Task: estimate the DFT-LDA result for ZrNbTiN3 (space group P6322).
Answer: energy of formation -1.61 eV per atom

Task: estimate the PET-OMat-S (machine-learned potential) result for rhombohedral LaCuGe2 (space group R-3m).
Answer: energy of formation -0.50 eV per atom

Task: estimate the PET-OMat-S (machine-learned potential) result for tetragonal KSbTe2 (space group P4mm).
Answer: energy of formation -0.42 eV per atom

Q: What does N12 give for Ba2Cu3S5 (space group Cmmm) (+3% biaxial strain in the (001) plane)?
A: The calculated band gap is 0.00 eV.

Task: estimate the AM05 result for tetragonal MgTiZr2C (space group P4/mmm).
Answer: volume 17.6 Å³ per atom

Q: What does r2SCAN meta-GGA give for Si2SeS3 (space group C2)?
A: The mean lattice thermal conductivity at 300 K is 10.54 W/(m K) and the mean lattice thermal conductivity at 300 K with a single isotope of each element is 10.88 W/(m K).

Task: estimate the DFT (PBEsol) result for monoclinic Ba2Ca2SiGeS8 (space group Pm) (remark: doubtful: the cell and its end members may not have kept one structure).
Answer: energy of mixing from BaCaGeS4 and BaCaSiS4 in the P21/m structure 0.954 meV/atom

Task: estimate the LC-ωPBE result for cubic Eu2FeH6 (space group Fm-3m) ((001) plane strained biaxially by +1%).
Answer: volume 11.0 Å³ per atom

Q: What does DFT (PBEsol) give for MgAl2O4 (space group Cmcm) (+0.5% uniaxial strain along [001])?
A: The energy relative to the unstrained cell is 0.233 meV/atom and the uniaxial stress, positive in tension is 1.732 GPa.

In the lab, Ni2GeO4 (Fd-3m) shows an ordered moment of 2.2 μB (spinel, for Ni, neutron diffraction).
Q: What does PBEsol+SOC give for cubic nickel germanate (space group Fd-3m)?
A: The largest spin moment on one atom is 1.542 μB and the largest orbital moment on one atom, in size is 0.143 μB.

Q: What does r2SCAN meta-GGA give for orthorhombic Cu2SnTe3 (space group Imm2) (+3% (010) biaxial strain, out-of-plane dimension fixed)?
A: The lowest optical phonon at the zone centre (negative if imaginary) is 50.16 cm⁻¹.

Task: estimate the optPBE-vdW result for Na2In2SeTe3 (space group C2).
Answer: calculated band gap 1.17 eV

Task: estimate the DFT-LDA result for monoclinic Ag3AlGa2O6 (space group C2/m) (ε_[001] = +2%, uniaxial).
Answer: calculated smallest direct gap 1.043 eV

Q: What does DFT-LDA give for monoclinic Ag2B2Te3Se (space group C2)?
A: The mean electron mass is 0.23 electron masses.

Q: What does r2SCAN meta-GGA give for orthorhombic Sc2GaP (space group Cmcm) ((001) plane strained biaxially by -0.5%) (remark: without LO-TO splitting)?
A: The top optical phonon is 374 cm⁻¹.

Task: estimate the r²SCAN+D3(BJ) result for hexagonal PrHI2 (space group P63/mmc).
Answer: energy of formation -1.65 eV per atom

Q: What does r2SCAN meta-GGA give for tetragonal ScZrTaO6 (space group P42nm) ((001) plane strained biaxially by +2.4%)?
A: The lowest optical phonon at the zone centre (negative if imaginary) is 53.02 cm⁻¹.

Task: estimate the HSE06 hybrid DFT result for Heusler MnIr2Al (space group Fm-3m).
Answer: net moment 1.08 μB per atom

Q: What does SevenNet-l3i5+D3(BJ) (machine-learned potential) give for Ga4SnSb2Se (space group I-42m)?
A: The energy of formation is -0.12 eV per atom.

Q: What does r2SCAN meta-GGA give for tetragonal IrCu8 (space group I4/mmm) (ε_[110] = -1.5%, uniaxial)?
A: The lattice constant a is 7.601 Å, the lattice constant c is 3.676 Å, the density is 10.96 g/cm³, the mean distance to the nearest neighbour is 2.505 Å, the shortest distance from Ir to its first shell of neighbours is 2.558 Å and the longest distance from Ir to its first shell of neighbours is 2.598 Å.

Task: estimate the DFT (PBEsol) result for monoclinic BeMg3SeTeS2 (space group Cm) (ε_[010] = -1.6%, uniaxial) (remark: without LO-TO splitting).
Answer: top optical phonon 499 cm⁻¹

Q: What does DFT (PBEsol) give for AgAl4 (space group P-6m2)?
A: The resistivity at 300 K is 7.9 μΩ cm.

Task: estimate the r2SCAN meta-GGA result for SrCa2Al2As4 (space group C2/m).
Answer: mean distance from the Al site to its 4 nearest neighbours 2.521 Å

Task: estimate the r2SCAN meta-GGA result for monoclinic CSi5 (space group P2/m) (remark: without LO-TO splitting).
Answer: top optical phonon 791 cm⁻¹

Task: estimate the MACE-MPA-0 (machine-learned potential) result for Ti3Fe2Ga (space group P4/mmm).
Answer: bulk modulus 150 GPa

Q: What does r²SCAN+D3(BJ) give for orthorhombic Cs2CaICl3 (space group Immm)?
A: The volume is 40.4 Å³ per atom.

Task: estimate the rVV10 result for hexagonal germanium diselenide (space group P63mc) (at the lattice parameters of SnSe2) (remark: without LO-TO splitting).
Answer: top optical phonon 225 cm⁻¹

Q: What does DFT (PBEsol) give for monoclinic AuPt2 (space group C2/m) (at the lattice parameters of AuCu2)?
A: The highest zone-centre vibration of the computed cell is 269.2 cm⁻¹.

Task: estimate the PBEsol+D3(BJ) result for tetragonal Li2HgTe2 (space group I4/mmm).
Answer: volume 27.3 Å³ per atom

Task: estimate the HSE12s result for cubic Ca2AgSi (space group Fm-3m).
Answer: calculated band gap 0.00 eV

Q: What does DFT (PBEsol) give for MnP-type nickel germanide ((001) plane strained biaxially by -1%)?
A: The lowest optical phonon at the zone centre (negative if imaginary) is 105.2 cm⁻¹.

Q: What does DFT-LDA give for hexagonal HfTiNi6 (space group P-6m2) (remark: doubtful: the average over energy may be far from the value at the Fermi level itself, and can even change the other way)?
A: The density of states within about 0.2 eV of the Fermi level is 0.310 states/eV per atom.